First-principles data

Within r²SCAN, the (1 1 0) surface plane of A15 W (film 4.4 angstroms in thickness) is found to have a mean nearest-neighbor separation of 2.489 Å, a film thickness (nucleus to nucleus) of 3.137 Å and a shortest interatomic distance of 2.351 Å.